r²SCAN run on a-InGaZnO4 cooled at a rate of 3 × 10¹² K/s, O atom (bonded to 2 In and 1 Zn at 1.89 to 2.04 Å), defect-free quenched configuration #1 (remark: such values missed their lab check; a learned potential made the glass) finished: ¹⁷O quadrupole coupling constant (C_Q) = 5.73 MHz, quadrupole asymmetry parameter η = 0.32